HSE06 run on SbGaO2Se [P4mm], +1.5% biaxial strain in the (001) plane finished: calculated band gap = 1.34 eV
r²SCAN0 run on FrLiHgTe2 [I-4m2, No. 119] finished: calculated band gap = 2.18 eV